HfAg4 intermetallic (I4/m) by r2SCAN (remark: metallic, and in good metals electrons carry most of the heat) -> B/G 3.04, longitudinal sound velocity 3.91 km/s, speed of sound (transverse waves) 1.87 km/s, mean sound velocity vm 2.10 km/s, Debye temperature 240 K, κL,min 0.63 W/mK
lithium cobalt(II) phosphate (Pnma) by r²SCAN+U -> ⟨q_Bader⟩(Li) 0.91 e, ⟨q_Bader⟩(Co) 1.48 e, ⟨q_Bader⟩(P) 3.86 e, ⟨q_Bader⟩(O) -1.56 e
Sc2HfC2 (R-3m) by r2SCAN -> plasma frequency ωp 3.35 eV, root-mean-square Fermi velocity 4.15 ×10⁵ m/s, ρ0 × λ 18.5 ×10⁻¹⁶ Ω m², plasma frequency along the direction where it is lowest 1.27 eV, largest principal plasma frequency 4.01 eV, figure of merit ρλ along the optimal transport axis 13.0 ×10⁻¹⁶ Ω m²
potassium vanadium molybdenum oxide K3V2MoO8 (P-3m1) by HSE06 -> computed minimum vertical gap between the valence and conduction bands 2.36 eV